Simulation summary

| crystal | symmetry | functional | harmonic average of the effective mass of holes over crystal directions [m_e] |
|---|---|---|---|
| Sn₂GeSeTe₂ | P3m1, no. 156 | PBE | 0.148 |